Calculated properties

Crystal	Case	Method	Remark	Result
a shorted capacitor of wurtzite Al0.67Sc0.33N (0001) between Mo(110) electrodes	10 cation planes thick, ordered alloy with zigzag chains of the rarer cation, bcc Mo strained to fit the film, abrupt single-domain model	r2SCAN+rVV10	this method missed its lab check; includes any change in the interface's bonding	electron barrier change ΔΦn upon polarization switching (away from the electrode minus toward it) -0.41 eV; switching-induced shift of the electron injection barrier, extrapolated to a thick film (P away from minus toward the electrode) -0.40 eV; effective charge-screening length l_eff -0.016 Å
tetragonal (P4mm) PbTiO3(001) sandwiched between short-circuited Pt(001) electrodes	tFE = 17 cation layers, PbO-terminated, film strain εxx = εyy = -3%, FCC Pt strained to the FE lattice, sharp interfaces, single domain	RPBE on r2SCAN+rVV10 geometries	the same calculation in r2SCAN+rVV10 missed its lab check; includes any change in the interface's bonding	electron barrier change ΔΦn upon polarization switching (away from the electrode minus toward it) 0.76 eV
short-circuited Ru(0001)/Pca2_1-Hf0.5Zr0.5O2(111)/Ru(0001) heterostructure	6 cation planes thick, ordered alloy, hcp Ru strained to fit the film, abrupt single-domain model, polarization counted from cubic fluorite, with 1/2 N added for each outermost cation at its top interface, at the bottom electrode	PBEsol on r2SCAN+rVV10 geometries	the same calculation in r2SCAN+rVV10 missed its lab check; includes any change in the interface's bonding	electron barrier change ΔΦn upon polarization switching (away from the electrode minus toward it) -0.15 eV
tetragonal (P4mm) BaTiO3(001) sandwiched between short-circuited Rh(001) electrodes	17 cation planes thick, ending in BaO, fcc Rh strained to fit the film, abrupt single-domain model	TASK on r2SCAN+rVV10 geometries	the same calculation in r2SCAN+rVV10 missed its lab check; includes any change in the interface's bonding	electron barrier change ΔΦn upon polarization switching (away from the electrode minus toward it) -0.36 eV
short-circuited W(110)/Pca2_1-Hf0.5Zr0.5O2(001)/W(110) heterostructure	8 cation planes thick, ordered alloy, bcc W strained to fit the film, abrupt single-domain model, polarization counted from cubic fluorite, with 1 O added for each outermost cation at its top interface, at the top electrode	TASK on r2SCAN+rVV10 geometries	the same calculation in r2SCAN+rVV10 missed its lab check; includes any change in the interface's bonding	electron barrier change ΔΦn upon polarization switching (away from the electrode minus toward it) 0.81 eV
a shorted capacitor of tetragonal (P4mm) KNbO3 (001) between SrO-ended SrRuO3(001) electrodes	17 cation planes thick, ending in NbO2, cubic perovskite SrRuO3 strained to fit the film, abrupt single-domain model	PBEsol with a finer k-mesh on r2SCAN+rVV10 geometries	the same calculation in r2SCAN+rVV10 missed its lab check; carriers spilled into the film in r2SCAN+rVV10, so barriers and fields reflect a pinned band edge, not the interface; includes any change in the interface's bonding	electron barrier change ΔΦn upon polarization switching (away from the electrode minus toward it) 0.53 eV
a shorted capacitor of wurtzite Al0.67Sc0.33N (0001) between N-ended TaN(111) electrodes	8 cation planes thick, ordered alloy with zigzag chains of the rarer cation, rock-salt TaN strained to fit the film, abrupt single-domain model	LDA on r2SCAN+rVV10 geometries	the same calculation in r2SCAN+rVV10 missed its lab check; the electrode is strained by up to 5.4%; an electrode reconstructed; includes any change in the interface's bonding	electron barrier change ΔΦn upon polarization switching (away from the electrode minus toward it) 0.07 eV
a shorted capacitor of tetragonal (P4mm) PbTiO3 (001) between SrO-ended SrRuO3(001) electrodes	17 cation planes thick, ending in TiO2, cubic perovskite SrRuO3 strained to fit the film, abrupt single-domain model	TASK on r2SCAN+rVV10 geometries	the same calculation in r2SCAN+rVV10 missed its lab check; sensitive to spin; carriers spilled into the film in r2SCAN+rVV10, so barriers and fields reflect a pinned band edge, not the interface; includes any change in the interface's bonding	electron barrier change ΔΦn upon polarization switching (away from the electrode minus toward it) 1.62 eV
short-circuited W(110)/wurtzite AlN(0001)/W(110) capacitor	MFM stack with abrupt interfaces, single-domain FE of 6 cation layers, BCC tungsten strained to the FE lattice	r2SCAN+rVV10	this method missed its lab check; the film is so thin that its interfaces distort its middle; includes any change in the interface's bonding	electron barrier change ΔΦn upon polarization switching (away from the electrode minus toward it) -0.88 eV; switching-induced shift of the electron injection barrier, extrapolated to a thick film (P away from minus toward the electrode) -0.85 eV; effective charge-screening length l_eff -0.028 Å
short-circuited Al(111)/wurtzite Al0.67Sc0.33N(0001)/Al(111) capacitor	8 cation planes thick, ordered alloy with zigzag chains of the rarer cation, fcc Al strained to fit the film, abrupt single-domain model, with 1/3 F added for each outermost cation at its top interface, at the top electrode	LDA on r2SCAN+rVV10 geometries	the same calculation in r2SCAN+rVV10 missed its lab check; an electrode reconstructed; includes any change in the interface's bonding	electron barrier change ΔΦn upon polarization switching (away from the electrode minus toward it) 0.90 eV
wurtzite Al0.67Sc0.33N(0001) film sandwiched between N-terminated NbN(111) electrodes under short-circuit conditions	thickness = 8 cation planes, lower-concentration cation in ordered zigzag chains, misfit strain applied to the rock-salt NbN electrodes, abrupt interfaces and a single domain assumed	LDA on r2SCAN+rVV10 geometries	the same calculation in r2SCAN+rVV10 missed its lab check; the electrode is strained by up to 5.0%; an electrode reconstructed; includes any change in the interface's bonding	electron barrier change ΔΦn upon polarization switching (away from the electrode minus toward it) 0.12 eV
a shorted capacitor of polar (Pca21) Hf0.5Zr0.5O2 (001) between Mo-ended MoN(0001) electrodes	8 cation planes thick, ordered alloy, NiAs-type MoN strained to fit the film, abrupt single-domain model, polarization counted from cubic fluorite	PBEsol with a finer k-mesh on r2SCAN+rVV10 geometries	the same calculation in r2SCAN+rVV10 missed its lab check; the electrode is strained by up to 8.1%; includes any change in the interface's bonding	electron barrier change ΔΦn upon polarization switching (away from the electrode minus toward it) -0.68 eV
a shorted capacitor of polar (Pca21) Hf0.5Zr0.5O2 (111) between W-ended WN(0001) electrodes	6 cation planes thick, ordered alloy, NiAs-type WN strained to fit the film, abrupt single-domain model, polarization counted from cubic fluorite	PBEsol on r2SCAN+rVV10 geometries	the same calculation in r2SCAN+rVV10 missed its lab check; includes any change in the interface's bonding	electron barrier change ΔΦn upon polarization switching (away from the electrode minus toward it) -0.57 eV
tetragonal (P4mm) PbTiO3(001) sandwiched between short-circuited Rh(001) electrodes	17 cation planes thick, ending in TiO2, fcc Rh strained to fit the film, abrupt single-domain model	r2SCAN+rVV10	this method missed its lab check; carriers spilled into the film in r2SCAN+rVV10, so barriers and fields reflect a pinned band edge, not the interface; includes any change in the interface's bonding	electron barrier change ΔΦn upon polarization switching (away from the electrode minus toward it) 1.03 eV; switching-induced shift of the electron injection barrier, extrapolated to a thick film (P away from minus toward the electrode) 1.31 eV; effective charge-screening length l_eff 0.063 Å
short-circuited Mo(110)/Pca2_1-Hf0.5Zr0.5O2(001)/Mo(110) heterostructure	8 cation planes thick, ordered alloy, bcc Mo strained to fit the film, abrupt single-domain model, polarization counted from cubic fluorite, with 1/2 O added for each outermost cation at its top interface, at the top electrode	RPBE on r2SCAN+rVV10 geometries	the same calculation in r2SCAN+rVV10 missed its lab check; includes any change in the interface's bonding	electron barrier change ΔΦn upon polarization switching (away from the electrode minus toward it) -0.09 eV
short-circuited SrRuO3/BaTiO3/SrRuO3 (001) capacitor with a tetragonal P4mm film and SrO-terminated electrodes	21-cation-layer film, TiO2 termination, SrRuO3 (cubic perovskite) strained to the film lattice, abrupt monodomain model	PBEsol with a finer k-mesh on r2SCAN+rVV10 geometries	the same calculation in r2SCAN+rVV10 missed its lab check; a band edge may be pinned at the Fermi level; includes any change in the interface's bonding	electron barrier change ΔΦn upon polarization switching (away from the electrode minus toward it) 0.77 eV
short-circuited Pt(111)/wurtzite Al0.86Sc0.14N(0001)/Pt(111) capacitor	8-cation-layer monodomain film, zigzag-chain ordering of the minority cation, abrupt interfaces, face-centered cubic platinum strained to match	PBEsol with a finer k-mesh on r2SCAN+rVV10 geometries	the same calculation in r2SCAN+rVV10 missed its lab check; includes any change in the interface's bonding	electron barrier change ΔΦn upon polarization switching (away from the electrode minus toward it) -0.20 eV
(0001)-oriented wurtzite AlN between short-circuited (110)-oriented RuAl electrodes	single-domain film of 8 cation layers, abrupt interfaces, CsCl-type RuAl coherently strained to the film	r2SCAN+rVV10	this method missed its lab check; the electrode is strained by up to 6.2%; an electrode reconstructed; includes any change in the interface's bonding	electron barrier change ΔΦn upon polarization switching (away from the electrode minus toward it) -0.34 eV; switching-induced shift of the electron injection barrier, extrapolated to a thick film (P away from minus toward the electrode) -0.34 eV; effective charge-screening length l_eff -0.011 Å
wurtzite ZnO(0001) film sandwiched between N-terminated NbN(111) electrodes under short-circuit conditions	thickness 8 cation planes, B1-NbN strained in plane to the ferroelectric, atomically sharp interfaces, monodomain	RPBE on r2SCAN+rVV10 geometries	the same calculation in r2SCAN+rVV10 missed its lab check; an electrode reconstructed; sensitive to the k-mesh; carriers spilled into the film in r2SCAN+rVV10, so barriers and fields reflect a pinned band edge, not the interface; includes any change in the interface's bonding	electron barrier change ΔΦn upon polarization switching (away from the electrode minus toward it) -0.52 eV
shorted capacitor of polar (Pca21) Hf0.5Zr0.5O2 (001) on W(110) and under Mo(110)	8 cation planes thick, ordered alloy, bcc W and bcc Mo strained to fit the film, abrupt single-domain model, polarization counted from cubic fluorite, at the bottom electrode	RPBE on r2SCAN+rVV10 geometries	the same calculation in r2SCAN+rVV10 missed its lab check; sensitive to the k-mesh; includes any change in the interface's bonding	electron barrier change ΔΦn upon polarization switching (away from the electrode minus toward it) -0.30 eV
tetragonal P4mm KNbO3(001) slab between two TiC(001) contacts held at the same potential	17 cation planes thick, ending in NbO2, rock-salt TiC strained to fit the film, abrupt single-domain model	LDA on r2SCAN+rVV10 geometries	the same calculation in r2SCAN+rVV10 missed its lab check; the electrode is strained by up to 8.1%; sensitive to the k-mesh; carriers spilled into the film in r2SCAN+rVV10, so barriers and fields reflect a pinned band edge, not the interface; includes any change in the interface's bonding	electron barrier change ΔΦn upon polarization switching (away from the electrode minus toward it) 0.30 eV
ferroelectric o-phase (Pca21) Hf0.5Zr0.5O2 (001) layer between two grounded Ti-terminated TiN (111) contacts	8 cation planes thick, ordered alloy, rock-salt TiN strained to fit the film, abrupt single-domain model, polarization counted from cubic fluorite, with 1 O added for each outermost cation at its top interface, at the top electrode	LDA on r2SCAN+rVV10 geometries	the same calculation in r2SCAN+rVV10 missed its lab check; a band edge is near the Fermi level in r2SCAN+rVV10, so carriers may spill into the film; includes any change in the interface's bonding	electron barrier change ΔΦn upon polarization switching (away from the electrode minus toward it) 1.00 eV
(001)-oriented ferroelectric Hf0.5Zr0.5O2 film (Pca2_1) sandwiched between short-circuited TaN(001) electrodes	single-domain ordered-alloy slab with 8 cation planes, rock-salt-structured TaN strained to match it, abrupt contacts, P = 0 for cubic fluorite	PBEsol on r2SCAN+rVV10 geometries	the same calculation in r2SCAN+rVV10 missed its lab check; the electrode is strained by up to 6.9%; includes any change in the interface's bonding	electron barrier change ΔΦn upon polarization switching (away from the electrode minus toward it) 0.26 eV
a shorted capacitor of wurtzite Al0.67Sc0.33N (0001) between Pt(110) electrodes	8 cation planes thick, ordered alloy with zigzag chains of the rarer cation, fcc Pt strained to fit the film, abrupt single-domain model	PBEsol with a finer k-mesh on r2SCAN+rVV10 geometries	the same calculation in r2SCAN+rVV10 missed its lab check; the electrode is strained by up to 6.5%; includes any change in the interface's bonding	electron barrier change ΔΦn upon polarization switching (away from the electrode minus toward it) 0.15 eV
short-circuited Ir(111)/Pca2_1-ZrO2(001)/Ir(111) heterostructure	sharp-interface monodomain model, 8 cation planes, fcc Ir strained to the film's in-plane cell, cubic fluorite reference for P	RPBE on r2SCAN+rVV10 geometries	the same calculation in r2SCAN+rVV10 missed its lab check; the electrode is strained by up to 6.2%; includes any change in the interface's bonding	electron barrier change ΔΦn upon polarization switching (away from the electrode minus toward it) 0.26 eV
a shorted capacitor of wurtzite ZnO (0001) between Pd(111) electrodes	8 cation planes thick, fcc Pd strained to fit the film, abrupt single-domain model	r2SCAN+rVV10	this method missed its lab check; sensitive to spin; a band edge is near the Fermi level in r2SCAN+rVV10, so carriers may spill into the film; includes any change in the interface's bonding	electron barrier change ΔΦn upon polarization switching (away from the electrode minus toward it) -0.12 eV; switching-induced shift of the electron injection barrier, extrapolated to a thick film (P away from minus toward the electrode) -0.12 eV; effective charge-screening length l_eff -0.006 Å
a shorted capacitor of polar (Pca21) Hf0.5Zr0.5O2 (001) between Zr-ended ZrB2(0001) electrodes	8 cation planes thick, ordered alloy, AlB2-type ZrB2 strained to fit the film, abrupt single-domain model, polarization counted from cubic fluorite	LDA on r2SCAN+rVV10 geometries	the same calculation in r2SCAN+rVV10 missed its lab check; includes any change in the interface's bonding	electron barrier change ΔΦn upon polarization switching (away from the electrode minus toward it) 0.31 eV
w-Al0.67Sc0.33N(0001) capacitor with SrO-terminated SrMoO3(001) electrodes under short-circuit boundary conditions	8 cation planes thick, ordered alloy with zigzag chains of the rarer cation, cubic perovskite SrMoO3 strained to fit the film, abrupt single-domain model	PBEsol with a finer k-mesh on r2SCAN+rVV10 geometries	the same calculation in r2SCAN+rVV10 missed its lab check; an electrode reconstructed; sensitive to spin; carriers spilled into the film in r2SCAN+rVV10, so barriers and fields reflect a pinned band edge, not the interface; includes any change in the interface's bonding	electron barrier change ΔΦn upon polarization switching (away from the electrode minus toward it) 2.37 eV
a shorted capacitor of polar (Pca21) Hf0.5Zr0.5O2 (001) between CoSi2(110) electrodes	8 cation planes thick, ordered alloy, fluorite-type CoSi2 strained to fit the film, abrupt single-domain model, polarization counted from cubic fluorite	PBEsol on r2SCAN+rVV10 geometries	the same calculation in r2SCAN+rVV10 missed its lab check; includes any change in the interface's bonding	electron barrier change ΔΦn upon polarization switching (away from the electrode minus toward it) -0.09 eV
tetragonal (P4mm) BaTiO3(001) sandwiched between short-circuited Au(001) electrodes	17 cation planes thick, ending in BaO, fcc Au strained to fit the film, abrupt single-domain model	r2SCAN+rVV10	this method missed its lab check; includes any change in the interface's bonding	electron barrier change ΔΦn upon polarization switching (away from the electrode minus toward it) 0.49 eV; switching-induced shift of the electron injection barrier, extrapolated to a thick film (P away from minus toward the electrode) 0.61 eV; effective charge-screening length l_eff 0.079 Å
short-circuited Pt(111)/wurtzite Ga0.67Sc0.33N(0001)/Pt(111) capacitor	8-cation-layer monodomain film, zigzag-chain ordering of the minority cation, abrupt interfaces, face-centered cubic platinum strained to match	RPBE on r2SCAN+rVV10 geometries	the same calculation in r2SCAN+rVV10 missed its lab check; includes any change in the interface's bonding	electron barrier change ΔΦn upon polarization switching (away from the electrode minus toward it) -0.25 eV
a shorted capacitor of wurtzite Al0.67Sc0.33N (0001) between Al-ended RuAl(001) electrodes	8 cation planes thick, ordered alloy with zigzag chains of the rarer cation, CsCl-type RuAl strained to fit the film, abrupt single-domain model	TASK on r2SCAN+rVV10 geometries	the same calculation in r2SCAN+rVV10 missed its lab check; the electrode is strained by up to 5.5%; includes any change in the interface's bonding	electron barrier change ΔΦn upon polarization switching (away from the electrode minus toward it) -0.05 eV